{"compound": "Ge(100)-(2×1), with one OH and one H on each dimer, and every OH on the same side of the row", "system": "reaction O-H* + Sn(NMe2)4 → O-Sn(NMe2)3* + HNMe2 (first ligand exchange), 1.28 nm² cell", "method": "r2SCAN+rVV10", "remark": "this method missed its lab check on barriers", "surface reaction barrier from the adsorbed reactant, E_act [eV]": 0.03, "relative energy of the transition state (zero = separated reactants) [eV]": -1.15, "energy barrier of the reverse surface reaction, from adsorbed products [eV]": 0.44, "overall energy barrier including desorption (largest rise from any state to a later one) [eV]": 0.46}
{"compound": "α-cristobalite SiO2(101) surface with 2.4 trimethylsiloxy groups/nm² and 2.4 OH/nm²", "system": "etch step (*O)Si(CH3)3 + HF(g) + H2O(g) → *OH + H2O(g) + SiF(CH3)3(g) (HF breaking the last Si-O back bond, with H2O as the proton's relay), in-plane supercell area: 1.63 nm2", "method": "ωB97M-V//r2SCAN+rVV10 with a CCSD(T) cluster correction", "remark": "r2SCAN+rVV10 missed its lab check on barriers", "forward activation barrier starting from the adsorbed reactant [eV]": 1.79, "apparent activation barrier relative to the separated reactants [eV]": 0.50, "transition-state energy relative to the adsorbed products [eV]": 1.64}